Computed values

Q: What does rev-vdW-DF2 give for CdZnSe2 (space group P-4m2)?
A: The volume is 26.4 Å³ per atom.

Q: What does PBEsol give for Cu3PBi (space group P-6m2)?
A: The volume is 19.4 Å³ per atom.